With PET-MAD-S 1.6 (machine-learned potential), we obtain for Ag₂Br₄KRb₅ (space group C2/m, No. 12) a lowest Γ-point phonon frequency excluding acoustic modes (imaginary reported as negative) of 22.21 cm⁻¹.
With HSE, we obtain for CaGaSSb (space group R3m, No. 160) a calculated minimum direct band gap of 1.319 eV.
Calculations on F₆GaKNi (space group P312, No. 149) with LAK yield a magnetic moment of 0.2 μB/atom.
With GGA-PBEsol, we obtain for Sc4AgNi2Zn (space group R-3m) an atomic volume of 17 Å³ per atom.